Calculated properties

[PBEsol] La4Bi2AsN2 (C2/m, #12): bulk elastic modulus = 37 GPa
[PBEsol] ScRhPtIn, (100)-oriented film, about 11 Å thick, with Sn for the outermost In: workfunction = 4.03 eV
[HSE06] WMoGe4 (Cmmm, #65), neutral W vacancy, 36-atom cell, from the pure elements (remark: doubtful: it includes the strain energy of another functional's geometry): defect formation energy = 1.97 eV
[r2SCAN] Nb5WC2N4 (P3m1, #156), P incorporated on the N sublattice (site 4 of 4), 1 in 16: unit cell dimension a = 2.980 Å, length of lattice vector c = 17.35 Å, mean dopant–neighbour distance over the 6 closest atoms = 2.353 Å, ΔV/V (per-atom volumes) = 2.039 %